Computed values

Compound & System & Functional & Remark & Result \\
\hline
amorphous indium gallium zinc oxide (In:Ga:Zn = 5:1:6 in atomic ratio) with interstitial oxygen & averaged over sites & HSE06 + transition-state theory with r2SCAN prefactors & a learned potential made the glass; not checked against measurements; it may sooner change its charge at some sites; a lower hop is often missed & log10 of the lowest-barrier hop rate per second, charge -2, spare oxide ion moving on, at 100 °C 2.5; log10 of the lowest-barrier hop rate per second, charge -2, spare oxide ion moving on, at 250 °C 5.4; log10 of the lowest-barrier hop rate per second, charge -2, spare oxide ion moving on, at 400 °C 7.1 \\
interstitial Cl in amorphous In-Zn oxide (In:Zn = 1:1) & mean over sites & HSE06 + transition-state theory with r2SCAN prefactors & a learned potential made the glass; not checked against measurements; a lower hop is often missed; one hop doesn't show how mobile it is & log10 ν for the lowest-barrier Cl move to another site, ν in s⁻¹, q = -1, at 100 °C -4.2; log10 ν for the lowest-barrier Cl move to another site, ν in s⁻¹, q = -1, at 250 °C 0.7; log10 ν for the lowest-barrier Cl move to another site, ν in s⁻¹, q = -1, at 400 °C 3.3 \\
H interstitial in an amorphous In-Ge mixed oxide (In:Ge = 5:1 by moles of metal) & averaged over sites & HSE06 (relaxed in HSE06) + transition-state theory with r2SCAN prefactors & a learned potential made the glass; not checked against measurements; only 5 of 18 sites gave a value; in r2SCAN it would probably ionise first at some sites & log10 of the hop rate (s⁻¹) for the lowest-barrier jump of metal-bound H to form a hydroxyl, charge state -1, 100 °C 4.7; log10 of the hop rate (s⁻¹) for the lowest-barrier jump of metal-bound H to form a hydroxyl, charge state -1, 250 °C 7.0; log10 of the hop rate (s⁻¹) for the lowest-barrier jump of metal-bound H to form a hydroxyl, charge state -1, 400 °C 8.2 \\
F on O's site in amorphous In-Ga-Zn oxide (In:Ga:Zn = 4:2:3) & mean over sites & r2SCAN + transition-state theory & a learned potential made the glass; not checked against measurements; a lower hop is often missed; one hop doesn't show how mobile it is & log10 ν for the lowest-barrier F move to another site, ν in s⁻¹, q = +1, at 100 °C -8.6; log10 ν for the lowest-barrier F move to another site, ν in s⁻¹, q = +1, at 250 °C -2.4; log10 ν for the lowest-barrier F move to another site, ν in s⁻¹, q = +1, at 400 °C 1.1 \\
single hydrogen atom at an oxygen vacancy site in amorphous In-Ga-Zn oxide, cation ratio In:Ga:Zn = 3:2:1 & averaged over sites & HSE06 (relaxed in HSE06) + transition-state theory with r2SCAN prefactors & a learned potential made the glass; not checked against measurements; in r2SCAN it would probably ionise first at some sites & log10 of the hop rate (s⁻¹) for the lowest-barrier jump of metal-bound H to form a hydroxyl, charge state +1, 100 °C -1.9; log10 of the hop rate (s⁻¹) for the lowest-barrier jump of metal-bound H to form a hydroxyl, charge state +1, 250 °C 2.3; log10 of the hop rate (s⁻¹) for the lowest-barrier jump of metal-bound H to form a hydroxyl, charge state +1, 400 °C 4.8 \\
amorphous indium gallium zinc oxide (In:Ga:Zn = 1:1:2 in atomic ratio) with interstitial chlorine & averaged over sites & DD-PBE0 + transition-state theory with r2SCAN prefactors & a learned potential made the glass; not checked against measurements; a lower hop is often missed; one hop doesn't show how mobile it is & log10 ν for the lowest-barrier Cl move to another site, ν in s⁻¹, q = -1, at 100 °C -7.8; log10 ν for the lowest-barrier Cl move to another site, ν in s⁻¹, q = -1, at 250 °C -1.9; log10 ν for the lowest-barrier Cl move to another site, ν in s⁻¹, q = -1, at 400 °C 1.4 \\
interstitial O$_{2}$ molecule in amorphous In-Ga-Zn oxide (In:Ga:Zn = 1:4:1) & averaged over sites lining the voids & HSE06 (relaxed in HSE06) + transition-state theory with r2SCAN prefactors & a learned potential made the glass; not checked against measurements; it may sooner change its charge at most sites; a lower hop is often missed; one hop doesn't show how mobile it is & decimal logarithm of the lowest-barrier O$_{2}$ hopping rate per second at 100 °C, charge 0 -18.2; decimal logarithm of the lowest-barrier O$_{2}$ hopping rate per second at 250 °C, charge 0 -9.4; decimal logarithm of the lowest-barrier O$_{2}$ hopping rate per second at 400 °C, charge 0 -4.6 \\
F on O's site in amorphous Ga-Zn oxide (Ga:Zn = 1:5) & mean over sites & HSE06 + transition-state theory with r2SCAN prefactors & a learned potential made the glass; not checked against measurements; a lower hop is often missed; one hop doesn't show how mobile it is & log10 ν for the lowest-barrier F move to another site, ν in s⁻¹, q = +1, at 100 °C -5.1; log10 ν for the lowest-barrier F move to another site, ν in s⁻¹, q = +1, at 250 °C 0.1; log10 ν for the lowest-barrier F move to another site, ν in s⁻¹, q = +1, at 400 °C 3.1 \\